Calculated properties

crystal	space group	system	theory	remark	result
tetragonal ordered Mg₀.₅Zn₀.₅Te	No. 122	(110) face, slab thickness = 6.7 Å	GGA-PBEsol	-	ionization potential 5.48 eV
EuZn2Sn2	P4/nmm	(100) surface, 6.8 Å film	HISS	doubtful: it includes the strain energy of another functional's geometry	surface energy 0.66 J/m²
orthorhombic K₂TlCl₃	No. 71	neutral K-on-Tl antisite, 30 atoms per supercell	GW (G₀W₀@r2SCAN)	-	theoretical widest gap near the Fermi level 6.544 eV; theoretical gap between filled and empty levels 6.544 eV
monoclinic ordered In₀.₅Ga₀.₂₅Al₀.₂₅P	No. 7	neutral In-on-Al antisite, 32-atom cell, μ_i = μ_i(pure element)	r²SCAN	-	defect formation energy 0.65 eV
monoclinic CuAgC₈N₆	No. 8	-	rev-vdW-DF2	-	energy of mixing from AgC4N3 and CuC4N3 in the Ima2 structure 0.019 meV/atom
tetragonal YTa₂Ge₂	No. 139	-	LDA	-	theoretical band gap 0.00 eV
tetragonal NdNi₂Sb₂	No. 129	-	PBEsol+DMFT	-	largest lasting moment of a d shell in the paramagnet 0.057 μB; largest instantaneous moment of a d shell 0.946 μB; mass enhancement of the quasiparticles 1.184
γ-CuTi-type TiAg	-	(101) face, slab thickness = 8.1 Å	LDA	doubtful	density of states within about 0.2 eV of the Fermi level 0.928 states/eV per atom
tetragonal Zr₃Fe₂Rh	No. 123	-	SevenNet-l3i5 (machine-learned potential)	-	energy of formation -0.42 eV per atom
trigonal HfZrTi₄N₆	No. 156	neutral N interstitial, 48 atoms per supercell	MS-PBEl	-	density of states within about 0.4 eV of the Fermi level 0.361 states/eV per atom
BaCrO4	I41/amd	(110) surface, 5.6 Å film	SCAN+rVV10	-	electron affinity 3.87 eV
monoclinic TaWS₃Se	No. 6	-	HSE06+D3(BJ)	-	density of states within about 0.2 eV of the Fermi level 0.277 states/eV per atom